BIrTh (space group #14) by PBE → crystal density 13.08 g cm⁻³, energy relative to competing phases 176 meV atom⁻¹, crystal binding energy relative to isolated atoms 7.27 eV atom⁻¹, density of states at the Fermi energy 0.40 per eV per atom